formula  case  functional  remark  result
Al(CH$_3$)ClI on Al/Cu-terminated θ-CuAl$_2$(101)  -  rev-vdW-DF2  this method missed its lab check on binding energies  Gibbs adsorption energy within the harmonic approximation at 200 °C and 10 Pa -0.23 eV; Gibbs adsorption energy within the harmonic approximation at 300 °C and 10 Pa 0.04 eV; Gibbs adsorption energy within the harmonic approximation at 400 °C and 10 Pa 0.30 eV
AlH2(dmap) adsorbed on Al/Cu-terminated η2-CuAl(001) (axes b < c < a)  dmap: 1-dimethylamino-2-propoxide  r²SCAN+rVV10//rev-vdW-DF2  the same calculation in rev-vdW-DF2 missed its lab check on binding energies  Gibbs adsorption energy within the harmonic approximation at 200 °C and 10 Pa -1.52 eV; Gibbs adsorption energy within the harmonic approximation at 300 °C and 10 Pa -1.22 eV; Gibbs adsorption energy within the harmonic approximation at 400 °C and 10 Pa -0.92 eV
CH3I adsorbed on Ni/Si-terminated NiSi(010) (axes b < a < c)  -  optB88-vdW//rev-vdW-DF2  the same calculation in rev-vdW-DF2 missed its lab check on binding energies  Gibbs adsorption energy within the harmonic approximation at 200 °C and 10 Pa 0.43 eV; Gibbs adsorption energy within the harmonic approximation at 300 °C and 10 Pa 0.65 eV; Gibbs adsorption energy within the harmonic approximation at 400 °C and 10 Pa 0.86 eV
AlF$_3$ adsorbed on Al-terminated D023-ZrAl$_3$(110)  -  optB88-vdW//rev-vdW-DF2  the same calculation in rev-vdW-DF2 missed its lab check on binding energies  Gibbs adsorption energy within the harmonic approximation at 200 °C and 10 Pa -1.04 eV; Gibbs adsorption energy within the harmonic approximation at 300 °C and 10 Pa -0.79 eV; Gibbs adsorption energy within the harmonic approximation at 400 °C and 10 Pa -0.54 eV
Al(CH$_3$CH(CH$_2$)CH$_3$)2(Me-amd)* on Al–Ni-terminated NiAl(110)  Me-amd: N,N'-dimethylacetamidinate  r²SCAN+rVV10//rev-vdW-DF2  the same calculation in rev-vdW-DF2 missed its lab check on binding energies  Gibbs adsorption energy within the harmonic approximation at 200 °C and 10 Pa 0.00 eV; Gibbs adsorption energy within the harmonic approximation at 300 °C and 10 Pa 0.34 eV
AlH(CH3)Cl adsorbed on Al-terminated Ni2Al3(10-11)  -  RPBE//rev-vdW-DF2  the same calculation in rev-vdW-DF2 missed its lab check on binding energies  Gibbs adsorption energy within the harmonic approximation at 200 °C and 10 Pa -0.38 eV; Gibbs adsorption energy within the harmonic approximation at 300 °C and 10 Pa -0.12 eV; Gibbs adsorption energy within the harmonic approximation at 400 °C and 10 Pa 0.15 eV
AlCl3 adsorbed on Rh(100)  -  r²SCAN+rVV10//rev-vdW-DF2  the same calculation in rev-vdW-DF2 missed its lab check on binding energies  Gibbs adsorption energy within the harmonic approximation at 200 °C and 10 Pa -1.58 eV; Gibbs adsorption energy within the harmonic approximation at 300 °C and 10 Pa -1.33 eV; Gibbs adsorption energy within the harmonic approximation at 400 °C and 10 Pa -1.08 eV
cyclo-CH(SiCl$_3$)CHCHCHCH_ads at the Si/Ti-terminated Ti$_5$Si$_3$(0001) surface  -  optB88-vdW//rev-vdW-DF2  the same calculation in rev-vdW-DF2 missed its lab check on binding energies; the program warned about an electronic state  Gibbs adsorption energy within the harmonic approximation at 200 °C and 10 Pa -0.75 eV; Gibbs adsorption energy within the harmonic approximation at 300 °C and 10 Pa -0.45 eV; Gibbs adsorption energy within the harmonic approximation at 400 °C and 10 Pa -0.15 eV